First-principles data

- tetragonal ordered BaGa₀.₅Al₃.₅ in P4̄m2, No. 115: r2SCAN meta-GGA atomic volume 23.5 Å³/atom
- monoclinic CsRbRu₂O₈ in C2/m, No. 12: r2SCAN meta-GGA mh* along b 7.4 m₀
- Zr5Si2Te in I4/mcm: r2SCAN meta-GGA calculated VBM–CBM gap 0.00 eV
- CaMg2Se3 in Immm: r2SCAN meta-GGA single-crystal elastic constant C11 118 GPa, single-crystal elastic constant C12 29.5 GPa, single-crystal elastic constant C13 35.3 GPa, single-crystal elastic constant C22 115 GPa, single-crystal elastic constant C23 29.6 GPa, single-crystal elastic constant C33 118 GPa
- Ba2MgFe2B2P4O18 in P1: r²SCAN+U n(P 3p) per atom summed over filled states 1.1, occupied P 3p band center relative to the valence band maximum -7.17 eV, n(O 2p) per atom summed over filled states 5.1, occupied O 2p band center relative to the valence band maximum -4.79 eV
- tetragonal ScCo₂IrB in P4/mmm, No. 123: r2SCAN meta-GGA Sc 3d PDOS at EF (states/eV/Sc atom) 0.13, Co 3d PDOS at EF (states/eV/Co atom) 0.48, Ir 5d PDOS at EF (states/eV/Ir atom) 0.27, B 2p PDOS at EF (states/eV/B atom) 0.088
- orthorhombic LaNi₄Zn in Cmmm, No. 65: r2SCAN meta-GGA absorption cross section per unit volume of a small sphere in water from 400 to 700 nm 18 μm²/μm³, absorption cross section per unit volume of a small sphere in water from 700 to 1350 nm 4.1 μm²/μm³
- monoclinic Sc₂Ni₆Ga in C2/m, No. 12: r2SCAN meta-GGA formation enthalpy -0.41 eV per atom
- rhombohedral Ba₇Bi(BO₃)₆ in R3̄, No. 148: r2SCAN meta-GGA electric field gradient (EFG) Vzz at bismuth nuclei 2.31 ×10²¹ V/m², ηQ(Bi) 0.00, abs(CQ) for Bi 23.6 MHz, highest nuclear quadrupole resonance frequency of bismuth 3.93 MHz, electric field gradient (EFG) Vzz at boron nuclei 3.01 ×10²¹ V/m², ηQ(B) 0.34
- tetragonal LaIr₄B₄ in P4₂/n, No. 86: r2SCAN meta-GGA electric field gradient (EFG) Vzz at lanthanum nuclei 13.1 ×10²¹ V/m², ηQ(La) 0.00, abs(CQ) for La 65.5 MHz, highest nuclear quadrupole resonance frequency of lanthanum 14.0 MHz, electric field gradient (EFG) Vzz at boron nuclei 1.28 ×10²¹ V/m², ηQ(B) 0.74
- rhombohedral La₅BiSb₄ in R3̄m, No. 166: r²SCAN+rVV10 wavelength at the reflectance minimum 660 nm, reflectivity at the dip wavelength 35 %
- monoclinic C₄H₁₂N₂O₁₃Si₆ in C2/c, No. 15: r²SCAN+rVV10 shifted to the HSE06 gap index of refraction at 16° to the a-axis for a wavelength of 589 nm 1.55, refractive index at 589 nm at 16° to the c axis 1.56, nb(589 nm) 1.57
- cubic Ca₃InO in Pm3̄m, No. 221: r2SCAN meta-GGA logarithmic volume derivative of the magnetic moment 0.14, bulk modulus 54.1 GPa
- orthorhombic La₄PdTe₃ in Cmmm, No. 65: r²SCAN+rVV10 bare Drude plasma energy 2.39 eV, lowest bare plasma energy over all polarisations 1.79 eV, lowest plasmon excitation energy 11.07 eV, solar absorptance of an opaque sample 60 %, luminous transmittance T_lum for a 10 nm thin film 58 %, width of the hyperbolic region 0.00 eV
- Zr2IrZn6 in P-3m1: r2SCAN meta-GGA DOS(EF) (with SOC) 0.38 per eV per atom, cohesive energy with SOC 3.28 eV per atom
- rhombohedral Ce₂Ir₃Cu in R3̄m, No. 166, 193Ir Mössbauer spectrum: r2SCAN meta-GGA δ(Ir) relative to metallic Ir 1.12 mm/s
- monoclinic SnAs₄S₇ in P2₁/m, No. 11: r²SCAN+rVV10 shifted to the HSE06 gap index of refraction at 589 nm almost perpendicular to the ab-plane 3.47, index of refraction at 5° to the a-axis for a wavelength of 589 nm 4.09, nb(589 nm) 4.88
- Ti2GaC in R-3m: r2SCAN meta-GGA mean Bader charge on titanium atoms 1.52 e, mean Bader charge on gallium atoms -0.98 e, mean Bader charge on carbon atoms -2.06 e
- monoclinic FeGeSe in P2₁/c, No. 14: r2SCAN meta-GGA mean Bader charge on iron atoms 0.27 e, mean Bader charge on germanium atoms 0.28 e, mean Bader charge on selenium atoms -0.55 e
- triclinic C₃₀H₄₄N₂O₄ in P1̄, No. 2: r²SCAN+rVV10 n(C 2p) per atom summed over filled states 2.9, occupied C 2p band center relative to the valence band maximum -5.13 eV, n(H 1s) per atom summed over filled states 0.7, occupied H 1s band center relative to the valence band maximum -5.36 eV, n(O 2p) per atom summed over filled states 4.2, occupied O 2p band center relative to the valence band maximum -4.89 eV
- orthorhombic AgTaS₃ in Cmcm, No. 63: HSE06 + SOC electron effective mass along the lightest direction 0.39 m₀, largest principal electron effective mass 0.58 m₀, electron DOS effective mass 0.48 m₀, electron effective density of states (Nc) at 300 K 8.3e+18 cm^-3, mh 0.43 m₀, minimum hole effective mass over all directions 0.21 m₀
- monoclinic La₄Rh₂Pd₅ in P2/m, No. 10: r2SCAN meta-GGA single-crystal elastic constant C11 153 GPa, single-crystal elastic constant C12 65.9 GPa, single-crystal elastic constant C13 81.4 GPa, single-crystal elastic constant C22 138 GPa, single-crystal elastic constant C23 71.9 GPa, single-crystal elastic constant C33 140 GPa
- Tl2PbGe2S6 in C2/c: r²SCAN+rVV10 Ge–S nearest-neighbor distance 2.18 Å, Pb–S nearest-neighbor distance 2.87 Å, Tl–S nearest-neighbor distance 3.17 Å
- orthorhombic Ta₂WSi₆ in C222, No. 21: r2SCAN meta-GGA mean imaginary part of the interband dielectric function from 800 to 2500 nm 19